Calculated properties

[LAK on r2SCAN geometries] amorphous In-Ga oxide (In:Ga = 2:1), O atom (bonded to 3 In and 1 Ga; 3.48 Å from the defect) at an O vacancy (charge 0; the missing O was bonded to 1 In and 2 Ga; nearest metals Ga at 1.7 Å, Ga at 2.0 Å, In at 2.4 Å, In at 2.9 Å and Ga at 3.7 Å) (remark: such values missed their lab check; a learned potential made the glass; it may ionize in a larger cell; the sign means little, as η is near 1): ¹⁷O quadrupole coupling constant (C_Q) = -1.49 MHz